DFT results

MS2 gives In (Pm-3m) (remark: doubtful) an avg. Fermi velocity vF of 13.71 10⁵ m/s.
DFT (PBEsol) predicts that HfZrO4 (I4_1/a) (ε_biax = +1.5% in the (001) plane) has a cell parameter a of 5.124 Å, a unit-cell parameter c of 10.25 Å, a ρ of 8.238 g/cm^3, a mean NN distance of 2.073 Å, a shortest Hf nearest-neighbour distance of 2.069 Å and a longest Hf bond length in the first coordination shell of 2.069 Å.
EAM (force field) gives alpha-Ti (P6_3/mmc) (ε_biax = -1.6% in the (0001) plane) (remark: without LO-TO splitting) a top zone-centre optical mode of 289 1/cm.
r2SCAN meta-GGA predicts that NiCuAl2 (P4mm) has an enthalpy of formation of -0.33 eV per atom.